Calculated properties

crystal & symmetry & case & functional & remark & result \\
\hline
gas-phase reaction SiBr3I → SiBr2I + Br & - & - & optB88-vdW//PBE0-D3(BJ) & not checked against measurements & reaction enthalpy Δ$_r$H at T = 298 K 334.4 kJ/mol \\
inward diffusion of C at the Si-terminated CoSi2(111) surface & - & 2.0 C atoms/nm², from its most stable site up to 2.58 Å deep to that 2.58 to 5.16 Å deep & r2SCAN+rVV10 + harmonic transition-state theory on rescaled rev-vdW-DF2 geometries and vibrations & not checked against measurements; the thin clean slab is slightly more stable with its upper planes slid; the saddle leads to a state with a displaced host atom & log₁₀ k (T = 200 °C, k in s⁻¹) -5.5; log₁₀ k (T = 300 °C, k in s⁻¹) -2.3; log₁₀ k (T = 400 °C, k in s⁻¹) 0.0 \\
gas-phase reaction [AlH2(NEt2)]2 → 2 AlH2(NEt2) & - & - & a collision-limit estimate on r2SCAN-D4//PBE0-D3(BJ) & not checked against measurements & upper-bound log10 k(p→∞) at 200 °C, with k in s⁻¹ -5.1; upper-bound log10 k(p→∞) at 300 °C, with k in s⁻¹ -0.6; upper-bound log10 k(p→∞) at 400 °C, with k in s⁻¹ 2.5 \\
surface reaction H$_2$* + F* → HF* + H* on the Mo(110) surface & - & - & harmonic transition-state theory on rev-vdW-DF2 & this method missed its lab check on barriers; probably too high; only an estimate, as no saddle converged & log10 of the forward rate constant in site⁻¹ s⁻¹ at 200 °C and unit coverages 5.8; log10 of the forward rate constant in site⁻¹ s⁻¹ at 300 °C and unit coverages 7.3; log10 of the forward rate constant in site⁻¹ s⁻¹ at 400 °C and unit coverages 8.3; base-10 logarithm of the per-site reverse rate constant in s⁻¹ at 300 °C and unit coverages 12.8 \\
Co2Si & Pnma & - & optB88-vdW//rev-vdW-DF2 & not checked against measurements; a lower electronic state may exist & Gibbs energy of formation, harmonic approximation, 200 °C -0.364 eV atom⁻¹; Gibbs energy of formation, harmonic approximation, 300 °C -0.363 eV atom⁻¹; Gibbs energy of formation, harmonic approximation, 400 °C -0.361 eV atom⁻¹ \\
CH$_3$NH$_2$* → CH$_3$NH* + H* on Hf/N-terminated HfN(100) & - & - & harmonic transition-state theory on optB88-vdW//rev-vdW-DF2 & the same calculation in rev-vdW-DF2 missed its lab check on barriers; the program warned about an electronic state; the barrier may be too low, as DFT didn't follow the whole path & log10 k$_{fwd}$ (s⁻¹) at 200 °C 2.8; log10 k$_{fwd}$ (s⁻¹) at 300 °C 4.6; log10 k$_{fwd}$ (s⁻¹) at 400 °C 5.8; base-10 logarithm of the per-site reverse rate constant in s⁻¹ at 300 °C and unit coverages -0.8; reactive sticking coefficient at 300 °C (log10) -1.3 \\
the gas-phase dissociative electron attachment e⁻ + SnEt4 → SnEt3 + C2H5⁻ & - & - & PBE0-D3(BJ)//ωB97X-D3(BJ) & not checked against measurements & thermochemical threshold E$_{th}$(0 K) 3.03 eV \\
reaction Ru(hfac)2(CO)2* + H* → Ru(hfac)(CO)2* + Hhfac* on Ru(0001) & - & Hhfac: hexafluoroacetylacetone (enol), hfac: hexafluoroacetylacetonate & RPBE//rev-vdW-DF2 & only an estimate, as no saddle converged & E$_a$ relative to separately adsorbed reactants 1.12 eV \\
an extra Ru atom in amorphous Ru72B28 & - & relaxed from the largest voids, mean over sites & r²SCAN & not checked against measurements; a learned potential made the glass & formation energy with μ_Ru = E(bulk Ru) 0.82 eV \\
gas-phase reaction NbCl5(OH2) → NbCl5 + H2O & - & - & a collision-limit estimate on ωB97M-V//PBE0-D3(BJ) & not checked against measurements & upper-bound log10 k(p→∞) at 200 °C, with k in s⁻¹ 9.4; upper-bound log10 k(p→∞) at 300 °C, with k in s⁻¹ 10.6; upper-bound log10 k(p→∞) at 400 °C, with k in s⁻¹ 11.4 \\
orthorhombic platinum monosilicide & #62 & geometry optimized at the r²SCAN level, axis convention b < a < c & PBEsol + Boltzmann transport with a constant mean free path & the same calculation in r2SCAN missed its lab check; the lattice has imaginary phonons at 295 K in one or more functionals; the mean Hall coefficient's sign depends on the scattering that is assumed & ordinary Hall coefficient for B ∥ a and ω$_{cτ}$ ≪ 1 at 295 K (R$_H$ < 0 for electrons) 1.22 ×10⁻¹⁰ m³/C; ordinary Hall effect (OHE) coefficient in a weak b-axis magnetic field at 295 K (negative for electrons) -3.96 ×10⁻¹⁰ m³/C; weak-field ordinary Hall constant at 295 K for a c-axis field (positive if hole-like) 0.510 ×10⁻¹⁰ m³/C; direction-averaged ordinary low-field Hall coefficient R$_H$ at 295 K (negative for electrons) -0.746 ×10⁻¹⁰ m³/C \\
MoCl$_4$* → MoCl$_3$* + Cl* on the Si-terminated Mo$_3$Si(110) surface & - & - & r2SCAN+rVV10//rev-vdW-DF2 & this method puts whole depositions too far uphill & surface reaction energy ΔE, each adsorbate in its own cell -0.47 eV \\
a-InGaZnO$_4$ (low density, 5.24 g/cc) & - & In atom (bonded to 5 O at 2.00 to 2.33 Å), melt-quench model no. 1, without defects & r²SCAN & such values missed their lab check, which had only other elements; a learned potential made the glass & indium-115 quadrupolar coupling C_Q 350 MHz; electric-field-gradient (EFG) asymmetry η 0.49 \\
perovskite-phase SrTiO$_3$ & - & (110) film at +3% biaxial strain, space group Cc, pseudocubic axes a ≤ b, single domain at 0 K and fixed strain & GGA-PBEsol & the same calculation in r2SCAN+rVV10 missed its lab check; the cell is polar, so this may be a frozen ferroelectric's response; omits the quantum motion that keeps real SrTiO3 non-polar & smallest principal component of the static permittivity tensor 44.2; intermediate principal static relative permittivity 72.1; static dielectric constant ε$_s$ (largest principal component) 104 \\
cubic tantalum monocarbide & - & substitutional Cl impurity at the C site & RPBE & not checked against measurements & triply degenerate eigenvalue of the elastic dipole tensor (> 0 for dilatation of the crystal) 24.5 eV \\
reaction Ni(Me-amd)2(g) + 2/3 Si3H8(g) → NiSi2(s) + 2 HMe-amd(g) + 5/3 H2(g) & - & HMe-amd: N,N'-dimethylacetamidine, Me-amd: N,N'-dimethylacetamidinate & r2SCAN+rVV10//rev-vdW-DF2 & this method missed its lab check, putting depositions too far uphill & electronic energy of reaction -2.96 eV; Gibbs reaction energy at 200 °C, all gases at 1 bar each -3.85 eV; Gibbs reaction energy at 300 °C, all gases at 1 bar each -4.06 eV; Gibbs reaction energy at 400 °C, all gases at 1 bar each -4.26 eV \\
O vacancy with added NH near the interface of amorphous HfO$_2$ on amorphous In$_2$O$_3$ & - & in the amorphous HfO$_2$, 2.0 Å away from interface 1 & HISS & one site in one model; not checked against measurements & E$_B$ vs. free NH radical, positive if bound, constant charge 0 5.32 eV \\
InP(110) + 5.4 Cl/nm² (adsorbed on the bare surface) & - & reaction Cl(g) → Cl(surface), surface area of 1.47 nm² per cell & rev-vdW-DF2//r2SCAN+rVV10 & r2SCAN+rVV10 missed its lab check on metals; a rebuilt layer, which a real surface needn't reach & avg. reaction energy, zero to current coverage -3.21 eV \\
the reaction Co(tmeda)(C2H5)Cl* → Co(tmeda)(C2H4)Cl* + H* on Al/Co-terminated CoAl(110) & - & tmeda: tetramethylethylenediamine & r2SCAN+rVV10//rev-vdW-DF2 & the same calculation in rev-vdW-DF2 missed its lab check; the energy of spin polarization is rev-vdW-DF2's; the program warned about an electronic state; the slab's lower magnetic state isn't used & reaction barrier measured from the adsorbed reactant 0.27 eV \\
zinc blende AlN with Ca on 16.7% of the cation sites and Hf on 16.7% of the cation sites & - & stress-free, one quasi-random Al32Ca8Hf8N48 cell & r2SCAN+rVV10 & - & effective coordination number of nitrogen 3.5; mean bond length of nitrogen atoms 1.947 angstrom \\
gas-phase dissociative ionization e⁻ + SiI(OMe)3 → SiI(OMe)2 + OCH3⁺ (rearranged) + 2 e⁻ & - & - & r2SCAN-D4//ωB97X-D3(BJ) & not checked against measurements & thermochemical threshold E$_{th}$(0 K) 12.18 eV \\
the Rh-rich antiphase boundary on (1 1 1) with displacement vector 1/2[1 -1 1] in CsCl-type RhAl & - & - & r²SCAN & - & excess volume per area (against the perfect crystal with as many atoms) 0.20 Å; closest Al-Al approach 2.70 angstrom; min. Al-Rh interatomic distance, d$_{min}$ 2.46 angstrom; closest Rh-Rh approach 2.76 angstrom \\
atomic F adsorbed on bare anatase TiO2(101) & - & 0.86 adsorbates per nm² & HSE06-D3//r2SCAN+rVV10 & not checked against measurements & adsorption energy, defined as E(adsorbate/surface) − E(surface) − E(free adsorbate) -1.54 eV; adsorption energy relative to ½ F$_2$ -0.76 eV \\
Ga$_2$O$_3$ in the amorphous phase & - & O atom (bonded to 3 Ga; 3.06 Å from the defect) at an O vacancy holding two H (charge +2; as one H on metal and a hydroxyl; the missing O was bonded to 4 Ga; nearest metals Ga at 1.8 Å, Ga at 2.1 Å, Ga at 2.2 Å, Ga at 2.4 Å and Ga at 3.3 Å) & HSE06 on r2SCAN geometries & such values missed their lab check; a learned potential made the glass & C_Q (e²qQ/h) of ¹⁷O 6.64 MHz \\